[harmonic transition-state theory on RPBE//rev-vdW-DF2] reaction O2* → 2 O* on Ru(0001) precovered with 1.3 chd per nm², 1.59 nm² cell, chd: 1,3-cyclohexadiene (remark: the search may have missed a lower arrangement of the layer; any barrier to entering the layer is left out; the saddle is mainly another motion than the bond's breaking): common logarithm of the reaction probability per surface collision from the gas phase at 300 °C, layer blocking not included = 0.0
[harmonic transition-state theory on optB88-vdW//rev-vdW-DF2] reaction Mo(C6H6)2* → Mo(cyclo[CCHCHCHCHCH])(C6H6)* + H* on Mo(110) precovered with 4.6 H per nm², in-plane cell area 1.75 nm² (remark: the same calculation in rev-vdW-DF2 missed its lab check on clean surfaces' barriers; any barrier to entering the layer is left out; may be too fast, as any rise to the separated fragments isn't counted): common logarithm of the reaction probability per surface collision from the gas phase at 300 °C, layer blocking not included = 0.0